First-principles data

Sr₇MgSi₄ (#215) by r²SCAN => computed Eg 0.56 eV
Hf6Al3CN2 (C2/m) by WC => computed Eg 0.00 eV
LiAgTe (Cmme) by r²SCAN => computed Eg 2.09 eV
In₃SbS₂ (#69) by HISS+SOC => computed Eg 0.00 eV
SrCuTeF (#129) by GGA-PBEsol => computed Eg 1.43 eV
YPtP2 (I-4m2) by HSE => computed Eg 0.00 eV
cobalt sulfarsenide (CoAsS) (#31) by LDA => computed Eg 0.00 eV; vs experiment: CoAsS (cobaltite, Pca21): band gap = 0.5 eV
Cu2HgSnTe4 (I-42m), +2.25% biaxial strain in the (001) plane by r²SCAN0 => computed Eg 1.13 eV